Computed values

[HSE06+D3] trigonal MoCl₆ (P3̄1m, No. 162), 0.5 GPa: CBM effective mass = 1.13 m0
[MS2] MgI₂, two-dimensional structure: CBM effective mass = 0.40 m0
[HSE06+D3] monoclinic CCl₃F₃Ge (C2/m, No. 12), at the lattice parameters of CCl₃F₃Si (remark: doubtful): CBM effective mass = 2.21 m0
[GLLB-SC] B3 MgSe, +2.25% shear deformation between [001] and [110]: CBM effective mass = 0.24 m0
[r2SCAN meta-GGA] cubic CaSiCl₆ (Fm3̄m, No. 225): CBM effective mass = 0.48 m0
[r2SCAN+D3(BJ)] C9H6AuClN3PS3 (P-1) (remark: doubtful): CBM effective mass = 5.02 m0
[mTASK] triclinic InSbS₃Se (P1, No. 1) (remark: doubtful): CBM effective mass = 1.81 m0
[DFT (PBEsol)] InLaGe2O7 (C2/m): CBM effective mass = 0.36 m0
[r2SCAN meta-GGA] cubic CaTiIrGa (F4̄3m, No. 216): CBM effective mass = 0.96 m0
[r2SCAN meta-GGA] monoclinic Cd₄SnSiO₈ (P2/m, No. 10), 1.5 GPa: CBM effective mass = 0.20 m0
[r2SCAN meta-GGA] Cu6Si2O7 (P2/c): CBM effective mass = 1.07 m0
[MS-PBEl] orthorhombic Na₃BrI₂ (Imm2, No. 44): CBM effective mass = 0.41 m0